Task: estimate the r2SCAN meta-GGA result for CN2Zr4 (space group Imma).
Answer: volume 14 Å³/atom

Q: What does HSE06 hybrid DFT give for AsBiLa2O2TiZn (space group I212121)?
A: The near-Fermi-level density of states (DOS, window half-width ≈ 0.4 eV) is 0.376 states/eV per atom.

Task: estimate the r2SCAN meta-GGA result for substitutional chlorine on the oxygen site in FHMgO (space group Pnma) (1 in 8).
Answer: substitution energy 7.0 eV

Task: estimate the r2SCAN meta-GGA result for a neutral Ir-on-Y antisite in SrYIr4 (space group F-43m) (24-atom cell).
Answer: near-Fermi-level density of states (DOS, window half-width ≈ 0.4 eV) 0.796 states/eV per atom

Q: What does HISS give for a sheet of ZrSnS2Se2 (space group Pmn21) (2 layers) (remark: doubtful)?
A: The ionization potential (IP) is 7.0 eV.

Task: estimate the DFT (PBEsol) result for Rh2Au3Zn4 (space group P-3m1).
Answer: near-Fermi-level density of states (DOS, window half-width ≈ 0.2 eV) 0.251 states/eV per atom, modulus of rigidity (Hill average) 52.86 GPa, E_Hill 143.7 GPa, stiffness matrix element C11 272.9 GPa, stiffness matrix element C12 141.3 GPa and stiffness matrix element C13 118.3 GPa

Q: What does SevenNet-l3i5 (machine-learned potential) give for Ag3Cd2Pd3 (space group Fmmm)?
A: The E_form is -0.2 eV per atom.

Task: estimate the optB88-vdW result for substitutional sulfur on the tellurium site (next to 6 Bi) in Bi2GeSnTe5 (space group R3m) (1 in 20) (remark: doubtful: it includes the strain energy of another functional's geometry).
Answer: substitution energy -0.4 eV

Task: estimate the EAM (force field) result for the CoFePd2(100) surface (space group I4/mmm) (7.5 Å film).
Answer: surface energy per unit area 1.8 J m⁻²

Q: What does DFT-LDA give for the Al2NiTa(110) surface (space group P4/mmm) (6.0 Å film)?
A: The near-Fermi-level density of states (DOS, window half-width ≈ 0.2 eV) is 0.660 states/eV per atom.

Q: What does r2SCAN meta-GGA give for the CrKNa2O4(100) surface (space group I-42m) (5.7 Å film)?
A: The ionization potential (IP) is 3.7 eV.

Q: What does HSE06@PBE give for the (11-20) surface of AgF2H (space group R-3m) (3.7 Å film)?
A: The calculated band-gap energy is 4.5 eV.

Q: What does HSE06 hybrid DFT give for substitutional phosphorus on the oxygen site (site 3 of 4) in Ba2O3Zn (space group C2/c) (1 in 12)?
A: The substitution energy is 5.0 eV.

Q: What does DFT (PBEsol) give for the As2HfNi2(11-20) surface (space group P-3m1) (7.9 Å film)?
A: The E_vac − EF is 4.6 eV.

Q: What does DFT (PBEsol) give for NiRh4 (space group I4/mmm)?
A: The near-Fermi-level density of states (DOS, window half-width ≈ 0.4 eV) is 1.517 states/eV per atom.

Task: estimate the DFT (PBEsol) result for substitutional tungsten on the molybdenum site in CuMoPt2 (space group P4/mmm) (1 in 8).
Answer: substitution energy 0.1 eV

Task: estimate the r2SCAN meta-GGA result for the Pd5V(010) surface (space group Cmmm) (5.7 Å film).
Answer: surface energy per unit area 1.5 J m⁻²

Task: estimate the PBEsol+DMFT result for Cl substituting for O (site 4 of 5) in Na2H4NiSe2O10 (space group P-1) (1 in 20).
Answer: largest screened d-shell local moment in the paramagnetic phase 1.886 μ_B and largest instantaneous d-electron local moment 1.917 μ_B

Task: estimate the r2SCAN+rVV10 result for a neutral bismuth antisite on the silver site in AgBi2CuIn2 (space group F222) (36-atom cell).
Answer: near-Fermi-level density of states (DOS, window half-width ≈ 0.4 eV) 0.361 states/eV per atom

Q: What does r2SCAN meta-GGA give for a neutral silver-site vacancy (site 4 of 4) in Ag9Ga2Sn (space group P4/mmm) (24-atom cell, from the pure elements) (remark: doubtful)?
A: The ΔEf is 0.4 eV.

Task: estimate the HSE06 hybrid DFT result for the GaHgSbTe(11-20) surface (space group R3m) (11.1 Å film).
Answer: calculated min. direct gap 1.229 eV

Q: What does HISS give for the (100) surface of Sr2MgZnBi4 (space group I-4m2) (4.5 Å film)?
A: The electron affinity (EA) is 3.5 eV.

Task: estimate the r2SCAN meta-GGA result for the MgRh5Ta4(101) surface (space group P4/mmm) (11.4 Å film).
Answer: near-Fermi-level density of states (DOS, window half-width ≈ 0.2 eV) 0.697 states/eV per atom

Task: estimate the PBEsol+DMFT result for Mg2MnBr6 (space group P-31m).
Answer: largest screened d-shell local moment in the paramagnetic phase 4.867 μ_B and largest instantaneous d-electron local moment 4.880 μ_B